BaAgP0.267Bi0.733 in P63/mmc, random-alloy phase; r2SCAN+rVV10; mean Ag–Bi NN distance 2.87 Å; mean Ag–P NN distance 2.58 Å
MoO0.256S1.744 in R3m, random-alloy phase; r2SCAN+rVV10; mean Mo–S NN distance 2.40 Å; mean Mo–O NN distance 2.06 Å
GeS0.5Se1.5 in Fdd2, random-alloy phase; r2SCAN+rVV10; mean Ge–Se NN distance 2.36 Å; mean Ge–S NN distance 2.24 Å
AgCuZnSnS4 in I-42m, random alloy; r²SCAN; mean Ag–S NN distance 2.52 Å; mean Cu–S NN distance 2.31 Å
Lu2Ru1.25Sn0.75O7 in Fd-3m, random-alloy phase; r²SCAN; mean Ru–O NN distance 1.99 Å; mean Sn–O NN distance 2.04 Å
RhIn0.733Ga0.267 in Pm-3m, random alloy; r²SCAN; mean Rh–In NN distance 2.76 Å; mean Rh–Ga NN distance 2.67 Å
Rh0.254Co0.746 in Fm-3m, random-alloy phase; r²SCAN; average NN distance d(Co–Co) 2.54 Å; mean Co–Rh NN distance 2.57 Å; average NN distance d(Rh–Rh) 2.64 Å
Ni0.125Mg0.875MoO4 in P2/c, random alloy; r2SCAN+U; mean Ni–O NN distance 2.07 Å; mean Mg–O NN distance 2.09 Å